First-principles data

formula, space group, case, method, result
3C-SiC, -, ε_biax = +4.5% in the (111) plane, MEAM (force field), strain energy per atom 55.62 meV per atom; mean in-plane stress (negative in compression) 18.18 GPa
CdMgSTe, Pmm2, ε_biax = -1.5% in the (100) plane, revPBE0, calculated band gap 2.55 eV